Simulation summary

When the hydrogen–oxygen complex (H_i–O_i) in bixbyite In2O3 (charge +1, atom: O with 1 H at 1.03 Å, 4 In at 2.23 to 2.41 Å and 1 O at 2.42 Å, 1.0 Å from the defect) is calculated with r2SCAN, the ground-state partial charge on oxygen from Bader analysis is -1.36 e and the defect-induced change in the Bader charge on oxygen is -0.07 e.